DFT results

| Compound | Space group | Theory | Result |
|---|---|---|---|
| Li<sub>2</sub>TiV<sub>3</sub>O<sub>8</sub> | R-3m, No. 166 | r2SCAN+U | mean Bader atomic volume of lithium 3.1 Å3; mean Bader atomic volume of titanium 6.8 Å3; mean Bader atomic volume of vanadium 7.4 Å3; mean Bader atomic volume of oxygen 13.5 Å3 |
| CsNaTcI<sub>6</sub> | P312, No. 149 | r2SCAN+rVV10 | separation of the two highest valence bands in the VBM spin channel 0.00 eV |
| SrMnInCl<sub>5</sub> | C2/c, No. 15 | r2SCAN+U+rVV10 | m<sub>h</sub>* along [101] 3.9 m₀; hole effective mass along the b axis 5.4 m₀; hole mass along an axis tilted 4° from [10−1] 17 m₀ |
| ZrCu5 | F-43m | r2SCAN meta-GGA | absorption cross section per unit volume of a small sphere in water from 400 to 700 nm 16 μm²/μm³; absorption cross section per unit volume of a small sphere in water from 700 to 1350 nm 4.2 μm²/μm³ |
| Ti<sub>2</sub>Zn<sub>3</sub> | P4/m, No. 83 | r2SCAN meta-GGA | computed energy band gap 0.00 eV |
| AgMn<sub>5</sub>I<sub>12</sub> | C2/m, No. 12 | r2SCAN+U+rVV10 | Ag 4d electron count per atom (filled states) 9.8; occupied Ag 4d band center relative to the Fermi level -3.38 eV; Mn 3d electron count per atom (filled states) 5.2; occupied Mn 3d band center relative to the Fermi level -4.05 eV; I 5p electron count per atom (filled states) 5.5; occupied I 5p band center relative to the Fermi level -2.13 eV |
| C<sub>14</sub>H<sub>11</sub>NO<sub>3</sub> | P2<sub>1</sub>, No. 4 | r2SCAN+rVV10 | average Bader charge of C 0.05 e; average Bader charge of H 0.07 e; average Bader charge of O -0.65 e; average Bader charge of N 0.47 e |
| Li(O<sub>2</sub>)<sub>4</sub> | R-3m, No. 166 | r2SCAN meta-GGA | single-crystal elastic constant C11 31.7 GPa; single-crystal elastic constant C12 11.8 GPa; single-crystal elastic constant C13 9.8 GPa; single-crystal elastic constant C33 53.3 GPa; single-crystal elastic constant C44 9.8 GPa; single-crystal elastic constant C14 -0.2 GPa |